DFT results

Calculations on a Hf atom (in C8H24HfN4; bonded to 4 N, and to Cl of the surface) of reacted Hf(NMe2)4 (turned into C8H24ClHfN4 (with Cl from the slab, on Si)) on chlorine-passivated Si0.5Ge0.5(100)-2×1 surface (one Cl on each dimer atom) (coverage 0.82 per nm²) with r2SCAN+rVV10 (remark: one random arrangement of the alloy; other products may be lower) yield a shortest bond length Hf-N of 1.99 Å, a longest bond length Hf-N of 2.54 Å, a bond length Hf-Cl (to the surface) of 2.53 Å and a height above the adsorbate-free surface's top heavy atom of 1.9 Å.